TiCu2Al2Si3P8 in P-4 | DFT (r2SCAN) | formation energy per atom: -0.42 eV per atom
CaRh2O4(201) surface in Pnma | DFT (r2SCAN) | surface energy γ: 1.87 J/m2
SrLaAlTiO6 in R3 | DFT (r2SCAN) | ρ: 5.80 g cm⁻³ | E_compound − E_competing phases: 8 meV per atom | cohesive energy Ec: 6.63 eV per atom
LiIn4Al3As6Te2 in P-4 | r2SCAN+rVV10 | net magnetic moment μ: 0.00 μ_B/atom
NaLa7Bi7IO32 in P2 | DFT (r2SCAN) | ρ: 7.27 g cm⁻³ | E_compound − E_competing phases: 54 meV per atom | cohesive energy Ec: 4.81 eV per atom
Nb3W2Si3C in C2/m, (131) surface | r2SCAN+rVV10 | surface energy γ: 2.73 J/m2
Sr3WO6 in R-3 | DD-RSH-CAM with spin-orbit coupling | calculated band gap Eg: 6.31 eV
CoMn2O4 in I41/amd | r2SCAN+U | calculated band gap Eg: 1.37 eV
Ti6Sn2H in I4/mmm, no spin | DFT (r2SCAN) | average volume per atom: 16.0 Å³/atom
CsTh2As2P(10-12) surface in P63mc | r2SCAN+rVV10 (remark: may be polar) | surface energy γ: 1.00 J/m2
MgGa2Te4 in Pc | DFT (r2SCAN) | formation energy per atom: -0.59 eV per atom
Na7LiPt8As8S16 in P1 | rev-vdW-DF2 | average volume per atom: 21.8 Å³/atom
In2Bi(11-20) surface in P63/mmc | DFT (r2SCAN) | CO2 adsorption energy ΔE_ads in the molecular state from r2SCAN: -0.09 eV
GaAlO3(001) surface in Pna21 | DFT (r2SCAN) (remark: may be polar) | surface energy γ: 1.78 J/m2
Cu2WO4 in Cmc21 | DFT (r2SCAN) | G-modulus: 33 GPa | elastic modulus (E): 90 GPa
InBrF2 in Cc | hybrid DFT (HSE06) | calculated minimum vertical gap between the valence and conduction bands: 3.00 eV